Simulation summary

Compound & Space group & Theory & Result \\
\hline
Mo2NdSbO9 & C2/c, No. 15 & r2SCAN & ΔEf -2.38 eV per atom \\
MgSr4Si2N6 & Fddd, No. 70 & r2SCAN shifted to the HSE06 gap & RI at 589 nm (along a) 2.21; refractive index along the b axis at 589 nm 2.22; refractive index for 589 nm light polarised parallel to the c-axis 2.24 \\